{"compound": "zircon-type hafnium silicate", "system": "O vacancy defect (Vac_O), spin magnetic moments of 0 and 1 μB in charge states +2 and +1, respectively", "method": "r2SCAN + one-dimensional multiphonon theory with HSE06 coupling", "remark": "one charge is never the lowest (negative U); one vibration describes it poorly; other routes probably dominate; depends on where the coupling is taken; such values missed their lab check badly, and real capture can be far faster", "direct multiphonon capture cross-section at 300 K (electron capture at charge +2) [cm²]": 1e-17, "direct multiphonon capture cross-section at 300 K (hole capture at charge +1) [cm²]": 3.5e-21}
{"compound": "beta-gallium oxide", "system": "Ga vacancy defect (Vac_Ga), Ga site, CN = 4 (O), d_avg = 1.84 Å, M = 1 μB (q = -2), 0 μB (q = -3), metastable at q = -3", "method": "HSE06 + one-dimensional multiphonon theory", "remark": "one charge is never the lowest (negative U); an unsure charge correction; such values missed their lab check badly, and real capture can be far faster", "direct multiphonon capture cross-section at 300 K (electron capture at charge -2) [cm²]": 1.5e-19, "direct multiphonon capture cross-section at 150 K (electron capture at charge -2) [cm²]": 1.3e-20, "direct multiphonon capture cross-section at 450 K (electron capture at charge -2) [cm²]": 5.2e-19, "direct multiphonon capture coefficient at 300 K (electron capture at charge -2) [cm³/s]": 3.4e-12, "activation energy of the capture cross-section near 300 K (electron capture at charge -2) [eV]": 0.08}
{"compound": "monoclinic hafnium oxide", "system": "Os substituting for Hf (Os_Hf), spin magnetic moments of 2 and 3 μB in charge states +2 and +1, respectively", "method": "HISS + one-dimensional multiphonon theory with HSE06 coupling", "remark": "a lower electronic state was found; the carrier changes its orbital on the way; the host also self-traps holes; from an extrapolated curve; other routes probably dominate; such values missed their lab check badly, and real capture can be far faster", "direct multiphonon capture cross-section at 300 K (hole capture at charge +1) [cm²]": 1.7e-18}
{"compound": "alpha-quartz SiO2", "space_group": "P3221", "system": "interstitial H next to interstitial O, net spin 0 μB at charge +1 and 1 μB at charge 0, in a metastable form at charge 0", "method": "r2SCAN + one-dimensional multiphonon theory with HSE06 coupling", "remark": "a lower electronic state was found; the carrier changes its orbital on the way; one vibration describes it poorly; such values missed their lab check badly, and real capture can be far faster", "direct multiphonon capture cross-section at 300 K (hole capture at charge 0) [cm²]": 4.7e-20}
{"compound": "monoclinic HfZrO4 (HZO)", "space_group": "#7", "system": "Mg substituting for Hf (Mg_Hf), spin magnetic moments of 1 and 0 μB in charge states -1 and -2, respectively", "method": "r2SCAN + one-dimensional multiphonon theory with HSE06 coupling", "remark": "one charge is never the lowest (negative U); the host also self-traps holes; from an extrapolated curve; near or past the s-wave limit, so it only shows fast capture; such values missed their lab check badly, and real capture can be far faster", "direct multiphonon capture cross-section at 300 K (hole capture at charge -2) [cm²]": 8.5e-14}
{"compound": "GaN (gallium nitride)", "system": "interstitial Ir (Ir_i), spin magnetic moments of 0 and 1 μB in charge states +1 and 0, respectively", "method": "DD-r2SCAN + one-dimensional multiphonon theory with HSE06 coupling", "remark": "a lower electronic state was found; from an extrapolated curve; depends on where the coupling is taken; such values missed their lab check badly, and real capture can be far faster", "direct multiphonon capture cross-section at 300 K (hole capture at charge 0) [cm²]": 3.1e-20}
{"compound": "monoclinic InGaZnO4 (IGZO)", "space_group": "#10", "system": "Li–vacancy complex (Li_Zn–Vac_In), cation-ordered structure, In site coordinated by 6 O, average distance 2.19 Å, total magnetic moment 1 μB for q = -1 and 2 μB for q = -2, metastable configuration for q = -1", "method": "HISS + one-dimensional multiphonon theory with HSE06 coupling", "remark": "may be a broken-symmetry spin state; one charge is never the lowest (negative U); the carrier changes its orbital on the way; from an extrapolated curve; near or past the s-wave limit, so it only shows fast capture; such values missed their lab check badly, and real capture can be far faster", "direct multiphonon capture cross-section at 300 K (hole capture at charge -2) [cm²]": 1.8e-12}
{"compound": "beta-silicon nitride", "system": "As substituting for N (As_N), N site, CN = 3 (Si), d_avg = 1.74 Å, M = 1 μB (q = -1), 0 μB (q = -2), metastable at q = -1", "method": "r2SCAN + one-dimensional multiphonon theory with HSE06 coupling", "remark": "one charge is never the lowest (negative U); depends on where the coupling is taken; such values missed their lab check badly, and real capture can be far faster", "direct multiphonon capture cross-section at 300 K (electron capture at charge -1) [cm²]": 5.1e-19}
{"compound": "GaP (gallium phosphide)", "system": "Ru substituting for Ga (Ru_Ga), spin magnetic moments of 2 and 3 μB in charge states -1 and -2, respectively", "method": "HISS + one-dimensional multiphonon theory with HSE06 coupling", "remark": "the spin is unsure; such values missed their lab check badly, and real capture can be far faster", "direct multiphonon capture cross-section at 300 K (electron capture at charge -1) [cm²]": 9.6e-19}
{"compound": "wurtzite AlN", "space_group": "P63mc", "system": "Zn on Al's site, net spin 1 μB at charge 0 and 0 μB at charge -1", "method": "r2SCAN + one-dimensional multiphonon theory with HSE06 coupling", "remark": "from an extrapolated curve; near or past the s-wave limit, so it only shows fast capture; such values missed their lab check badly, and real capture can be far faster", "direct multiphonon capture cross-section at 300 K (hole capture at charge -1) [cm²]": 6.1e-13}
{"compound": "sapphire (alumina)", "system": "Rh substituting for Al (Rh_Al), spin magnetic moments of 1 and 2 μB in charge states -1 and -2, respectively", "method": "HISS + one-dimensional multiphonon theory with HSE06 coupling", "remark": "the carrier changes its orbital on the way; such values missed their lab check badly, and real capture can be far faster", "direct multiphonon capture cross-section at 300 K (electron capture at charge -1) [cm²]": 5e-18}
{"compound": "MgO (magnesium oxide)", "system": "S substituting for O (S_O), spin magnetic moments of 0 and 1 μB in charge states +2 and +1, respectively", "method": "HISS + one-dimensional multiphonon theory with HSE06 coupling", "remark": "a lower electronic state was found; one vibration describes it poorly; such values missed their lab check badly, and real capture can be far faster", "direct multiphonon capture cross-section at 300 K (hole capture at charge +1) [cm²]": 1.8e-23}
{"compound": "4H-silicon carbide", "system": "Rh substituting for Si (Rh_Si), hexagonal Si site, spin moment 2 μB in charge state -1 and 3 μB in charge state -2", "method": "HSE06 + one-dimensional multiphonon theory", "remark": "such values missed their lab check badly, and real capture can be far faster", "direct multiphonon capture cross-section at 300 K (electron capture at charge -1) [cm²]": 2.7e-17, "direct multiphonon capture cross-section at 150 K (electron capture at charge -1) [cm²]": 7.6e-18, "direct multiphonon capture cross-section at 450 K (electron capture at charge -1) [cm²]": 4.9e-17, "direct multiphonon capture coefficient at 300 K (electron capture at charge -1) [cm³/s]": 5.4e-10, "activation energy of the capture cross-section near 300 K (electron capture at charge -1) [eV]": 0.04}
{"compound": "Si (silicon)", "system": "substitutional Re dopant (Re_Si), spin magnetic moments of 1 and 0 μB in charge states 0 and -1, respectively", "method": "DD-r2SCAN + one-dimensional multiphonon theory with HSE06 coupling", "remark": "from an extrapolated curve; other routes probably dominate; depends on where the coupling is taken; such values missed their lab check badly, and real capture can be far faster", "direct multiphonon capture cross-section at 300 K (hole capture at charge -1) [cm²]": 2.4e-23}
{"compound": "sinoite (disilicon dinitride oxide)", "system": "Zn substituting for Si (Zn_Si), spin state with total moment 2 μB for defect charge 0 and 1 μB for defect charge -1, metastable form of the defect at charge -1", "method": "DD-r2SCAN + one-dimensional multiphonon theory with HSE06 coupling", "remark": "from an extrapolated curve; near or past the s-wave limit, so it only shows fast capture; such values missed their lab check badly, and real capture can be far faster", "direct multiphonon capture cross-section at 300 K (hole capture at charge -1) [cm²]": 7.4e-16}
{"compound": "zinc blende SiGe", "system": "Pd substituting for Si (Pd_Si), atomically ordered alloy, net magnetization 1 μB/cell (q = +1), 0 μB/cell (q = 0)", "method": "DD-r2SCAN + one-dimensional multiphonon theory with HSE06 coupling", "remark": "the same atoms are lower as another defect; the spin is unsure; from an extrapolated curve; near or past the s-wave limit, so it only shows fast capture; such values missed their lab check badly, and real capture can be far faster", "direct multiphonon capture cross-section at 300 K (hole capture at charge 0) [cm²]": 1.7e-14}
{"compound": "cubic diamond (carbon)", "system": "substitutional Ga dopant (Ga_C), spin magnetic moments of 1 and 0 μB in charge states 0 and -1, respectively", "method": "HISS + one-dimensional multiphonon theory with HSE06 coupling", "remark": "from an extrapolated curve; other routes probably dominate; such values missed their lab check badly, and real capture can be far faster", "direct multiphonon capture cross-section at 300 K (hole capture at charge -1) [cm²]": 5e-17}
{"compound": "bixbyite indium oxide", "system": "Cu substituting for In (Cu_In), In site, CN = 6 (O), d_avg = 2.18 Å, M = 2 μB (q = 0), 1 μB (q = -1), metastable at q = -1", "method": "HISS + one-dimensional multiphonon theory with HSE06 coupling", "remark": "the host also self-traps holes; other routes probably dominate; such values missed their lab check badly, and real capture can be far faster", "direct multiphonon capture cross-section at 300 K (hole capture at charge -1) [cm²]": 3.1e-16}
{"compound": "monoclinic ZrO2", "space_group": "P21/c", "system": "interstitial F, net spin 2 μB at charge +1 and 1 μB at charge 0, in a metastable form at charge 0", "method": "r2SCAN + one-dimensional multiphonon theory with HSE06 coupling", "remark": "the same atoms are lower as another defect; the host also self-traps holes; from an extrapolated curve; near or past the s-wave limit, so it only shows fast capture; such values missed their lab check badly, and real capture can be far faster", "direct multiphonon capture cross-section at 300 K (hole capture at charge 0) [cm²]": 3e-18}
{"compound": "ZnO (zinc oxide)", "system": "Pd substituting for Zn (Pd_Zn), spin magnetic moments of 3 and 2 μB in charge states +1 and 0, respectively", "method": "HISS + one-dimensional multiphonon theory with HSE06 coupling", "remark": "from an extrapolated curve; other routes probably dominate; such values missed their lab check badly, and real capture can be far faster", "direct multiphonon capture cross-section at 300 K (electron capture at charge +1) [cm²]": 6.2e-21}